Simulation summary

Compound & Symmetry & Case & Theory & Result \\
\hline
ilmenite-type ZnGeO3 & R-3 & Pd substituting for Zn, 1 in 8 & WC & net spin magnetic moment per cell 2 μB; largest local magnetic moment (spin contribution) 1.261 μB \\
NiY3 & Pnma, orthorhombic & (1 1 0) face, t_film = 8.3 Å & PET-OMat-S (machine-learned potential) & surface energy 0.88 J/m^2 \\
CdK2SbH & P2_1/m, monoclinic & (0 1 0) face, t_film = 7.2 Å & HSEsol & ionisation energy 3.68 eV \\
chalcopyrite SnZnN2 & - & (1 1 0) face, t_film = 6.7 Å & r2SCAN meta-GGA & ionisation energy 5.59 eV \\
Pd4BaGe4 & I4/m, tetragonal & - & r2SCAN meta-GGA & volume 20.0 A^3/atom \\
CuCsO & I4/mmm, tetragonal & - & MACE-MPA-0 (machine-learned potential) & Hill-averaged shear modulus GH 8.74 GPa; E_VRH 23.44 GPa; elastic stiffness coefficient c11 42.06 GPa; elastic stiffness coefficient c12 14.07 GPa; elastic stiffness coefficient c13 15.24 GPa; elastic stiffness coefficient c33 48.62 GPa \\
MoWNbTa & Cmm2, orthorhombic & - & r2SCAN meta-GGA & cell length a 3.220 angstrom; cell length b 4.606 angstrom; cell length c 9.017 angstrom \\
ReZnF6 & R-3, rhombohedral & - & r2SCAN meta-GGA & largest local magnetic moment (spin contribution) 1.787 μB \\